Simulation summary

At the GGA-PBEsol level, CsK2Na [No. 123] shows an electronic density of states near the Fermi level (within about 0.4 eV) of 0.852 states/eV per atom, a largest normal-mode wavenumber at the simulation cell's Brillouin-zone center of 90.22 cm⁻¹ and a mixing enthalpy with respect to P4/mmm CsK3 and P4/mmm CsNa3 of 3.520 meV atom⁻¹.

According to WC, Ag substituting for Li (13-fold site) in Li2Si [R-3m] (25% Ag) has an electronic density of states near the Fermi level (within about 0.4 eV) of 0.199 states/eV per atom.

At the revTPSS level, GeSi2C2Sn [No. 156] shows an electronic density of states near the Fermi level (within about 0.4 eV) of 0.128 states/eV per atom.

According to r2SCAN+rVV10, the point defect Zn_{Ni}^0 (next to 8 Fe and 4 Ni) in Fe2Ni3Zn [No. 47] (36-atom cell) has an electronic density of states near the Fermi level (within about 0.4 eV) of 0.588 states/eV per atom, an electron spin polarization in an energy window around EF of -50.35 %, a M_tot per cell of 42.4 Bohr magnetons and a highest spin magnetic moment among all atomic sites of 2.887 Bohr magnetons.

According to r²SCAN, Pb2BiSbS6 [No. 12] has an electronic density of states near the Fermi level (within about 0.4 eV) of 0.215 states/eV per atom.

According to LAK, the point defect Mg_{Sn} in Si2GeSn [No. 156] (25% Mg) has an electronic density of states near the Fermi level (within about 0.4 eV) of 0.154 states/eV per atom.

According to PBE+D3(BJ), Cl substituting for S (site 3 of 6) in PdZrWS6 [Cm] (1 in 18) has an electronic density of states near the Fermi level (within about 0.4 eV) of 0.201 states/eV per atom.

According to GFN1-xTB (tight binding), the point defect V_{Si}^0 (site 3 of 4) in GeSi4C4Sn [No. 156] (30-atom cell) has an electronic density of states near the Fermi level (within about 0.4 eV) of 0.261 states/eV per atom.